{"compound": "hydroxyl-terminated α-Al2O3(0001), 15.3 bridging OH per nm²", "system": "reaction O-AlEt2* + O3 → O-AlEt(OOOEt)* (oxidant's insertion; following O-H* + AlEt3 → O-AlEt2* + C2H6; the grafted Al is bonded to one O and one OH of the surface), 1.37 nm² slab cell", "method": "r²SCAN+rVV10", "remark": "not checked against measurements; an electron probably moves on adsorption; the surface has already gained unpaired spins", "adsorption energy prior to reaction, negative for binding [eV]": -1.80}